At the HSE06 level, Na₃Sr₃GaAs₄ (No. 186) shows a calculated band gap of 1.07 eV.
At the r²SCAN level, Y₄CoGa₃ (No. 25) shows an elongation of the equilibrium shape of 1.06, a flatness of the equilibrium shape of 1.26, a share of the equilibrium shape on its main form of face of 41 %, a mean surface energy of the equilibrium shape of 1.08 J/m², a formation energy of a 5 nm particle of -0.336 eV per atom and a sphericity of the equilibrium shape of 0.90.
At the r2SCAN+rVV10 level, DyZnSn (No. 194) shows a shear modulus of 52 GPa and a Young's modulus of 127 GPa.
According to r2SCAN+rVV10, Y₄MgGa₁₂ (No. 229) has a mean linear thermal expansion at 300 K in the full quasi-harmonic approximation by r2SCAN of 16.8 10⁻⁶/K and a share of the positive part of the expansion at 300 K that modes with a negative Grüneisen parameter cancel, by r2SCAN of 0.00 %.
At the r²SCAN level, AlSiCN (No. 31) shows an electronic permittivity by r2SCAN of 5.37.
At the the study of adsorption in HSE06+D4 (starting from r2SCAN+rVV10's structures) level, a (112̄0) slab of Ge₄Te₃S (No. 160) shows an adsorption energy of O by HSE06+D4 of 1.15 eV, an adsorption energy of S by HSE06+D4 of 0.34 eV and an adsorption energy of O less that of S by HSE06+D4 of 0.81 eV.
According to r2SCAN+rVV10, C₆O₃N₆ (No. 176) has a formation energy of -0.20 eV/atom.
At the HSE06 level, Ca₃MoO₆ (No. 146) shows a calculated least direct gap of 4.17 eV and a calculated band gap with spin-orbit coupling of 4.11 eV.
According to r²SCAN, La₂Pd₁₂Si₇ (No. 174) (spin polarisation off) has a density of 8.61 g/cm³, a cohesive energy of 5.08 eV/atom and a states at Fermi level of 0.29 per eV per atom.
At the r²SCAN level, Li₂CeP₂ (No. 164) shows a volume of 19.9 Å³/atom.
According to r²SCAN, the (101) surface of Ag2Al2TeSe3 (C2) (remark: on (101), next to Al and Se) has a barrier to splitting adsorbed H2 in r2SCAN of 0.71 eV, a barrier to splitting gaseous H2 in r2SCAN of 0.653 eV, an energy of H2's fragments side by side in r2SCAN of -0.11 eV and a transition-state energy for splitting H2 in r2SCAN of 0.65 eV.
At the r²SCAN level, RbLiS₂O₇ (No. 2) shows a volume of 14.0 Å³/atom.